Formula, Case, Functional, Remark, "Infrared intensity I⊥ (per cell, field perpendicular to the surface plane) [km/mol]"
amorphous SiO2 surface carrying 4.1 × 10¹⁴ OH/cm², "band of the O-H stretch of OH bonded to Si (2 modes per cell) at the reacting site before the step O-H* + SiMe3Cl → O-SiMe2Cl* + CH4, simulation cell of 1.5 nm²", rev-vdW-DF2, "not checked against measurements; one small patch, and a learned potential made the glass", 61
otherwise bare Si(001)-2×1, "band of the Si-H stretch of SiH bonded to three Si (one mode per cell) at the reacting site before the step H* + H* → H2(g) (at neighbouring atoms of two dimers in one row (Si-H and Ge-H)), simulation cell of 2.4 nm²", rev-vdW-DF2, not checked against measurements, 14